{"compound": "monoclinic Zr4PtSi4", "space_group": "No. 12", "method": "r2SCAN meta-GGA", "r2SCAN resistivity of a square wire of width 8 nm at 300 K [μΩ-cm]": 45.9}
{"compound": "orthorhombic TiNiP", "space_group": "No. 62", "method": "r2SCAN meta-GGA", "r2SCAN resistivity of a square wire of width 8 nm at 300 K [μΩ-cm]": 76.8}